* PdMgCa₂Sr (space group P4/mmm): r2SCAN meta-GGA Sr 4d PDOS at E_F (states/eV/Sr atom) 0.82, Ca 3d PDOS at E_F (states/eV/Ca atom) 0.41, Pd 4d PDOS at E_F (states/eV/Pd atom) 0.068
* MoWTeSeS₂ (space group P3m1): r2SCAN+rVV10 W 5d PDOS at E_F (states/eV/W atom) 0.036, Mo 4d PDOS at E_F (states/eV/Mo atom) 0.10, Te 5s PDOS at E_F (states/eV/Te atom) 0.00, Te 5p PDOS at E_F (states/eV/Te atom) 0.20, Se 4p PDOS at E_F (states/eV/Se atom) 0.00, S 3p PDOS at E_F (states/eV/S atom) 0.007
* CoTaLa (space group P4/nmm): r2SCAN meta-GGA La 5d PDOS at E_F (states/eV/La atom) 0.75, La 4f PDOS at E_F (states/eV/La atom) 0.10, Ta 5d PDOS at E_F (states/eV/Ta atom) 0.65, Co 3d PDOS at E_F (states/eV/Co atom) 0.41
* Ti6O (space group Cmmm): r2SCAN meta-GGA Ti 3d PDOS at E_F (states/eV/Ti atom) 0.73, O 2p PDOS at E_F (states/eV/O atom) 0.043
* Fe₉Sc₂Y (space group R-3m): r2SCAN meta-GGA Y 4d PDOS at E_F (states/eV/Y atom) 0.36, Sc 3d PDOS at E_F (states/eV/Sc atom) 0.36, Fe 3d PDOS at E_F (states/eV/Fe atom) 0.52
* Ag₂MgY (space group Fm-3m): r2SCAN meta-GGA Y 4d PDOS at E_F (states/eV/Y atom) 1.51, Ag 4d PDOS at E_F (states/eV/Ag atom) 0.057
* Cr2Rh9Pt (space group P-1): r2SCAN meta-GGA Cr 3d PDOS at E_F (states/eV/Cr atom) 0.86, Rh 4d PDOS at E_F (states/eV/Rh atom) 1.01, Pt 5d PDOS at E_F (states/eV/Pt atom) 0.68
* TaBaS₃ (space group P6₃/mmc): r2SCAN meta-GGA Ba 5d PDOS at E_F (states/eV/Ba atom) 0.14, Ta 5d PDOS at E_F (states/eV/Ta atom) 0.66, S 3p PDOS at E_F (states/eV/S atom) 0.094
* NiSr₂Ba (space group Pnna): r2SCAN meta-GGA Ba 5d PDOS at E_F (states/eV/Ba atom) 0.47, Sr 4d PDOS at E_F (states/eV/Sr atom) 0.36, Ni 3d PDOS at E_F (states/eV/Ni atom) 0.084
* Al₃RhY₂LaSi₂ (space group Amm2): r2SCAN meta-GGA La 5d PDOS at E_F (states/eV/La atom) 0.45, La 4f PDOS at E_F (states/eV/La atom) 0.053, Y 4d PDOS at E_F (states/eV/Y atom) 0.46, Rh 4d PDOS at E_F (states/eV/Rh atom) 0.26, Al 3p PDOS at E_F (states/eV/Al atom) 0.16, Si 3p PDOS at E_F (states/eV/Si atom) 0.083
* Nb₃Te₅ (space group P1): r2SCAN+rVV10 Nb 4d PDOS at E_F (states/eV/Nb atom) 0.42, Te 5s PDOS at E_F (states/eV/Te atom) 0.005, Te 5p PDOS at E_F (states/eV/Te atom) 0.067
* Rh₇Zr₄Ge₆ (space group Im-3m): r2SCAN meta-GGA Zr 4d PDOS at E_F (states/eV/Zr atom) 0.41, Rh 4d PDOS at E_F (states/eV/Rh atom) 0.38, Ge 4s PDOS at E_F (states/eV/Ge atom) 0.047, Ge 4p PDOS at E_F (states/eV/Ge atom) 0.093
* CaRuGa4 (space group Pmma): r2SCAN meta-GGA Ca 3d PDOS at E_F (states/eV/Ca atom) 0.29, Ru 4d PDOS at E_F (states/eV/Ru atom) 0.82, Ga 4s PDOS at E_F (states/eV/Ga atom) 0.036, Ga 4p PDOS at E_F (states/eV/Ga atom) 0.37
* Sc₄As₃S (space group Cmmm): r2SCAN meta-GGA Sc 3d PDOS at E_F (states/eV/Sc atom) 0.38, As 4s PDOS at E_F (states/eV/As atom) 0.001, As 4p PDOS at E_F (states/eV/As atom) 0.059, S 3p PDOS at E_F (states/eV/S atom) 0.042
* In₄Rh₂SrBa (space group Amm2): r2SCAN meta-GGA Ba 5d PDOS at E_F (states/eV/Ba atom) 0.33, Sr 4d PDOS at E_F (states/eV/Sr atom) 0.28, Rh 4d PDOS at E_F (states/eV/Rh atom) 0.45, In 5s PDOS at E_F (states/eV/In atom) 0.046, In 5p PDOS at E_F (states/eV/In atom) 0.42
* Ra (radium) (space group Im-3m): r2SCAN meta-GGA Ra 6d PDOS at E_F (states/eV/Ra atom) 0.91
* Ag4GaAl3 (space group C2/m): r2SCAN meta-GGA Ag 4d PDOS at E_F (states/eV/Ag atom) 0.063, Ga 4s PDOS at E_F (states/eV/Ga atom) 0.13, Ga 4p PDOS at E_F (states/eV/Ga atom) 0.32, Al 3p PDOS at E_F (states/eV/Al atom) 0.29
* Ca2CuGe3 (space group Pmm2): r2SCAN meta-GGA Ca 3d PDOS at E_F (states/eV/Ca atom) 0.27, Cu 3d PDOS at E_F (states/eV/Cu atom) 0.079, Ge 4s PDOS at E_F (states/eV/Ge atom) 0.028, Ge 4p PDOS at E_F (states/eV/Ge atom) 0.26
* Pt₃NiB₂ (space group C2/m): r2SCAN meta-GGA Ni 3d PDOS at E_F (states/eV/Ni atom) 0.35, Pt 5d PDOS at E_F (states/eV/Pt atom) 0.23, B 2p PDOS at E_F (states/eV/B atom) 0.15
* Cu₂LaP₂ (space group P-3m1): r2SCAN meta-GGA La 5d PDOS at E_F (states/eV/La atom) 0.41, La 4f PDOS at E_F (states/eV/La atom) 0.13, Cu 3d PDOS at E_F (states/eV/Cu atom) 0.38, P 3p PDOS at E_F (states/eV/P atom) 0.72
* Ag₂GeTe₃ (space group Imm2): r2SCAN+rVV10 Ag 4d PDOS at E_F (states/eV/Ag atom) 0.066, Ge 4s PDOS at E_F (states/eV/Ge atom) 0.056, Ge 4p PDOS at E_F (states/eV/Ge atom) 0.095, Te 5s PDOS at E_F (states/eV/Te atom) 0.007, Te 5p PDOS at E_F (states/eV/Te atom) 0.23
* MoVNb (space group I4mm): r2SCAN meta-GGA Nb 4d PDOS at E_F (states/eV/Nb atom) 0.73, V 3d PDOS at E_F (states/eV/V atom) 1.12, Mo 4d PDOS at E_F (states/eV/Mo atom) 0.71
* PdHf (space group Pm-3m): r2SCAN meta-GGA Hf 5d PDOS at E_F (states/eV/Hf atom) 1.13, Pd 4d PDOS at E_F (states/eV/Pd atom) 0.28
* Ni6Al3Si (space group P21/m): r2SCAN meta-GGA Ni 3d PDOS at E_F (states/eV/Ni atom) 0.58, Al 3p PDOS at E_F (states/eV/Al atom) 0.26, Si 3p PDOS at E_F (states/eV/Si atom) 0.27
* Pt₄NbCa₂Ge₃ (space group P-4m2): r2SCAN meta-GGA Ca 3d PDOS at E_F (states/eV/Ca atom) 0.41, Nb 4d PDOS at E_F (states/eV/Nb atom) 1.68, Pt 5d PDOS at E_F (states/eV/Pt atom) 0.49, Ge 4s PDOS at E_F (states/eV/Ge atom) 0.042, Ge 4p PDOS at E_F (states/eV/Ge atom) 0.52
* AuHfSi (space group Pnma): r2SCAN meta-GGA Hf 5d PDOS at E_F (states/eV/Hf atom) 0.79, Au 5d PDOS at E_F (states/eV/Au atom) 0.11, Si 3p PDOS at E_F (states/eV/Si atom) 0.11
* AuNi₂Mo (space group P4/mmm): r2SCAN meta-GGA Mo 4d PDOS at E_F (states/eV/Mo atom) 0.80, Ni 3d PDOS at E_F (states/eV/Ni atom) 0.61, Au 5d PDOS at E_F (states/eV/Au atom) 0.15
* AlMg₃Ba₄ (space group P4/mmm): r2SCAN meta-GGA Ba 5d PDOS at E_F (states/eV/Ba atom) 0.91, Al 3p PDOS at E_F (states/eV/Al atom) 0.93
* Mn (space group R3c): r2SCAN meta-GGA Mn 3d PDOS at E_F (states/eV/Mn atom) 0.45
* PdNi₃La₄ (space group Pmm2): r2SCAN meta-GGA La 5d PDOS at E_F (states/eV/La atom) 0.84, La 4f PDOS at E_F (states/eV/La atom) 0.081, Ni 3d PDOS at E_F (states/eV/Ni atom) 0.27, Pd 4d PDOS at E_F (states/eV/Pd atom) 0.10
* Hf2MnCo6 (space group Fmmm): r2SCAN meta-GGA Hf 5d PDOS at E_F (states/eV/Hf atom) 0.41, Mn 3d PDOS at E_F (states/eV/Mn atom) 0.27, Co 3d PDOS at E_F (states/eV/Co atom) 0.65
* Ni₃BaGe₂ (space group P6₃/mmc): r2SCAN meta-GGA Ba 5d PDOS at E_F (states/eV/Ba atom) 0.52, Ni 3d PDOS at E_F (states/eV/Ni atom) 0.61, Ge 4s PDOS at E_F (states/eV/Ge atom) 0.036, Ge 4p PDOS at E_F (states/eV/Ge atom) 0.31